Simulation summary

Formula & Space group & Method & Formation energy [eV per atom] & lab value \\
\hline
CsKMo$_3$O$_{10}$ & Pnma & r2SCAN+U+rVV10 & -2.06 & - \\
Ca$_3$HfO$_7$Zr & P2$_1$ & DFT-r2SCAN & -3.55 & - \\
In$_2$Te$_9$Zn$_7$ & P3m1 & DFT-r2SCAN & -0.51 & - \\
ordered BSe$_{0.5}$S$_{0.5}$ & Cm & HSE06+D3 & -0.37 & - \\
Mg$_2$Ni$_2$O$_9$Ta$_2$ & Pbcn & r2SCAN+U & -2.66 & - \\
LiCuAl2O4 & P-3m1 & DFT-r2SCAN & -2.63 & - \\
Cu$_2$Nb$_3$Tl$_2$ & P4/mmm & DFT-r2SCAN & 0.12 & - \\
EuCuSnGe24Si32P5 & P1 & DFT-r2SCAN & 0.02 & - \\
TlCu2Te2 & P-3m1 & DFT-r2SCAN & -0.16 & TlCu2Te2 (I4/mmm): formation enthalpy = -92 kJ/mol (298 K, EMF) \\
Al$_2$NTi$_2$ & R$\bar{3}$m & DFT-r2SCAN & -0.98 & - \\
F$_4$PbSn & P4/mmm & DFT-r2SCAN & -2.41 & - \\
BiCdPdPt & Cmcm & DFT-r2SCAN & -0.32 & - \\
BaTiO3 & P63/mmc & DFT-r2SCAN & -3.39 & BaTiO3 (P4mm): formation enthalpy = -1659.8 kJ/mol (298 K) \\
La$_4$RhTe$_3$ & P2/c & r2SCAN+rVV10 & -1.54 & - \\
CoGa5O9 & P-3 & DFT-r2SCAN & -1.92 & - \\
fcc La & - & DFT-PBEsol & 0.00 & - \\
KSb$_4$TeTi$_3$ & P6/mmm & r2SCAN+rVV10 & -0.52 & - \\
O$_8$Rb$_3$W$_2$ & C2/c & DFT-r2SCAN & -2.19 & - \\
B$_{18}$F$_2$Li$_6$NaV$_8$ & P3m1 & DFT-r2SCAN & -0.90 & - \\
Au$_6$Cu$_6$Y & Immm & DFT-r2SCAN & -0.27 & - \\
ordered CuSe$_{0.5}$S$_{0.5}$ & P$\bar{3}$m1 & DFT-r2SCAN & -0.15 & - \\
FeTe & Cmme & DFT-r2SCAN & -0.13 & - \\
Mn3Al2Ge3O12 & Ia-3d & r2SCAN+U & -2.36 & - \\
AlCMo$_2$ MAX phase & - & DFT-r2SCAN & -0.17 & - \\